Computed values

BaRhZn2 [R-3m]
functional: DFT-PBEsol
lowest zone-centre optic mode frequency (negative when imaginary): 49.97 cm^-1

In3B2P3As2 [Imm2]
functional: DFT-r2SCAN
lowest zone-centre optic mode frequency (negative when imaginary): 41.94 cm^-1

Be2ZnCdSe4 [I-4]
functional: DFT-PBEsol
lowest zone-centre optic mode frequency (negative when imaginary): 68.53 cm^-1

CoAl2 [Fm-3m], in the unit cell of PtAl2
functional: DFT (LDA)
lowest zone-centre optic mode frequency (negative when imaginary): 198.6 cm^-1

IrPtCuGa [F-43m]
functional: DFT-HSE06
lowest zone-centre optic mode frequency (negative when imaginary): 136.7 cm^-1

Sc2N [P-3m1], on the lattice of Sc2O
functional: SevenNet-l3i5 (machine-learned potential)
lowest zone-centre optic mode frequency (negative when imaginary): 180.2 cm^-1

alpha-cristobalite SiO2 [P43212]
functional: PET-OMAD-S (machine-learned potential)
lowest zone-centre optic mode frequency (negative when imaginary): 34.01 cm^-1

w-BN [P63mc], +1.12% shear strain between [1-100] and [11-20]
functional: DFT-HSE06
lowest zone-centre optic mode frequency (negative when imaginary): 487.2 cm^-1